## Ir(111)-(2×2) with 0.25 ML of O in fcc sites, C atom (bonded to H, 2 C and Zr; one of 5 alike) of intact adsorbed ZrCp(NMe2)3, adsorbed at an areal density of 0.98/nm²
r2SCAN+rVV10 results
C–H bond length: 1.08 Å
smallest bond length d(C–C): 1.41 Å
d_max(C–C): 1.42 Å
C–Zr bond length: 2.55 Å
height along the surface normal, measured from the adsorbate-free slab's topmost heavy atom: 3.4 Å